HISS run on Si vacancy near the interface of SiO2 on Si(001) under 1.5% biaxial tension, Δz = 2.1 Å into Si from interface 1, site with coordination 4 (all Si) (remark: one site in one model; the defect moves or rebonds away from this site; includes a wider rearrangement of the stack; its rebonding leaves an atom further out short of a bond; the same calculation in HSE06 missed its lab check) finished: ε(0/-1) − E_VBM, Si = 0.78 eV